GGA-PBEsol predicts that Sc3SeS2 (Immm) has a calculated electronic band gap of 0.00 eV. HSEsol predicts that BaZnCu2 (C2/m) has a calculated electronic band gap of 0.00 eV. PET-OMat-S (machine-learned potential) gives Al₂PdZr₂ (P4/mbm) (remark: without LO-TO splitting) a highest-frequency Γ mode without LO–TO splitting of 381 cm-1. r²SCANh gives Fr2MoAgI6 (Fm-3m) a maximum local spin moment of 2.598 Bohr magnetons.